{"formula": "AlGa3As4", "sg": "No. 215", "case": "using the AlIn3As4 cell parameters", "xc": "HSE06", "computed lowest direct bandgap [eV]": 0.519, "experimental value": "Ga0.75Al0.25As (alloy, F-43m): band gap = 1.81 eV (film, 300 K, direct, reflectivity)"}
{"formula": "delafossite CuInO2", "case": "uniaxial [0001] strain of -3%, laterally clamped", "xc": "HSE06", "computed lowest direct bandgap [eV]": 2.691}
{"formula": "Li6SbBi", "sg": "No. 166", "xc": "r2SCAN", "computed lowest direct bandgap [eV]": 1.650}
{"formula": "In3GaTe2Se2", "case": "isolated sheet, -2% in-plane uniaxial strain perpendicular to the shortest lattice vector", "xc": "HSE06", "computed lowest direct bandgap [eV]": 2.108}
{"formula": "NaLiO", "sg": "No. 194", "xc": "PBE0@PBE", "computed lowest direct bandgap [eV]": 5.114}
{"formula": "NaLiNb2O6", "sg": "No. 146", "xc": "vdW-DF", "computed lowest direct bandgap [eV]": 3.131}
{"formula": "BaPbSn2O6", "sg": "No. 121", "case": "+3% equibiaxial strain in (001)", "xc": "HSE06@PBE", "computed lowest direct bandgap [eV]": 2.115}
{"formula": "Cd3HgTe4", "sg": "No. 8", "xc": "HSE06", "computed lowest direct bandgap [eV]": 0.832, "experimental value": "Cd0.75Hg0.25Te (alloy, F-43m): optical gap = 1.03 eV (film, electrodeposited, annealed at 300 C, optical absorption)"}